{"formula": "KAlPH", "sg": "P6_3mc", "xc": "r2SCAN shifted to the HSE06 gap", "n(0)": 2.21, "high-frequency relative permittivity": 4.89, "index of refraction at 589 nm": 2.33, "double refraction at long wavelengths": 0.231, "double refraction for 589 nm light": 0.290, "V-number": 13}
{"formula": "Mg2RuGe2", "sg": "C2/m", "xc": "r2SCAN meta-GGA", "electric field gradient Vzz at Ru [×10²¹ V/m²]": -5.52, "ruthenium electric field gradient (EFG) asymmetry parameter": 0.57, "absolute value of the nuclear quadrupole coupling constant of ruthenium [MHz]": 61.5, "maximum ruthenium nuclear quadrupole resonance (NQR) frequency [MHz]": 17.4}
{"formula": "dinickel trisulfide", "sg": "R-3c", "xc": "r2SCAN meta-GGA", "Bader partial charge averaged over Ni sites [e]": 0.74, "Bader partial charge averaged over S sites [e]": -0.49}
{"formula": "Y6CdSi2S14", "sg": "P3", "xc": "r2SCAN meta-GGA", "Bader partial charge averaged over Y sites [e]": 2.06, "Bader partial charge averaged over Cd sites [e]": 0.91, "Bader partial charge averaged over Si sites [e]": 2.71, "Bader partial charge averaged over S sites [e]": -1.34}